Calculated properties

Calculations on an O atom (bonded to 2 Ga and 2 Zn; 3.71 Å from the defect) at interstitial H (charge +1; as a hydroxyl; nearest metals Zn at 2.3 Å, Ga at 2.4 Å, Zn at 2.5 Å, Ga at 2.7 Å and Ga at 3.2 Å) in amorphous Ga-Zn-O with Ga:Zn = 2:1 with r²SCAN (remark: not checked against measurements; a learned potential made the glass; includes a lasting rearrangement of the glass; without the cell's charged background, about 0.2 eV higher per unit of positive charge; with the core hole its sign may differ) yield an initial-state contribution to the O 1s binding energy shift from the average over O atoms in the defect-free film of 0.65 eV and a change in the atom's initial-state O 1s binding energy on introducing the defect of 0.15 eV.
With r²SCAN, we obtain for an O atom (bonded to 3 Ga; 3.52 Å from the defect) at an O vacancy holding two H (charge 0; as two H on metals; the missing O was bonded to 3 Ga; nearest metals Ga at 1.7 Å, Ga at 1.9 Å, Ga at 2.1 Å, Zn at 2.9 Å and Ga at 3.0 Å) in amorphous Ga-Zn-O with Ga:Zn = 5:1 (remark: not checked against measurements; a learned potential made the glass; with the core hole its sign may differ) an initial-state contribution to the O 1s binding energy shift from the average over O atoms in the defect-free film of -0.32 eV and a change in the atom's initial-state O 1s binding energy on introducing the defect of 0.03 eV.
Calculations on an O atom (bonded to 1 In, 1 Ga and 2 Zn; 3.76 Å from the defect) at an O vacancy (charge +2; the missing O was bonded to 1 In and 2 Ga; nearest metals Ga at 2.4 Å, In at 2.5 Å, Ga at 3.4 Å, In at 3.4 Å and Ga at 3.4 Å) in amorphous mixed oxide of indium, gallium and zinc in the atomic proportions 2:3:1 with r²SCAN (remark: not checked against measurements; a learned potential made the glass; includes a lasting rearrangement of the glass; without the cell's charged background, about 0.2 eV higher per unit of positive charge; with the core hole its sign may differ) yield an initial-state contribution to the O 1s binding energy shift from the average over O atoms in the defect-free film of 0.70 eV and a change in the atom's initial-state O 1s binding energy on introducing the defect of 0.30 eV.
Calculations on an O atom (bonded to 2 In and 1 Ga; 3.59 Å from the defect) at an O vacancy holding one H (charge -1; as H on metal; the missing O was bonded to 1 In and 2 Ga; nearest metals In at 1.8 Å, Ga at 2.0 Å, Ga at 2.2 Å, Ga at 3.3 Å and Ga at 3.5 Å) in amorphous In-Ga oxide (In:Ga = 1:5) with r²SCAN (remark: not checked against measurements; a learned potential made the glass; metals trap two of the electrons, and in HSE06 such forms are almost never as stable as charge +1; without the cell's charged background, about 0.2 eV higher per unit of positive charge; with the core hole its sign may differ) yield an initial-state contribution to the O 1s binding energy shift from the average over O atoms in the defect-free film of -0.43 eV and a change in the atom's initial-state O 1s binding energy on introducing the defect of 0.03 eV.